Simulation summary

1. gaseous CBrI, name: bromoiodomethylene: binary-encounter-Bethe (BEB) theory on G0W0 levels//ωB97X-D3(BJ) (remark: this method missed its lab check) peak total electron-impact ionization cross section 11.7 Å²
2. gaseous Cr(CO)5(NH3), name: amminepentacarbonylchromium: binary-encounter-Bethe (BEB) theory on Hartree-Fock orbitals with an ωB97M-V threshold (remark: not checked against measurements; its ionization threshold is unsure) peak total electron-impact ionization cross section 19.8 Å², electron energy at the peak of the ionization cross section 96 eV
3. gaseous AsEt, name: ethylarsenic: binary-encounter-Bethe (BEB) theory on G0W0 levels//ωB97X-D3(BJ) (remark: this method missed its lab check) peak total electron-impact ionization cross section 10.5 Å²
4. gaseous Nb(O)Et3, name: triethyloxoniobium: binary-encounter-Bethe (BEB) theory on G0W0 levels//ωB97X-D3(BJ) (remark: not checked against measurements) peak total electron-impact ionization cross section 25.4 Å², electron energy at the peak of the ionization cross section 73 eV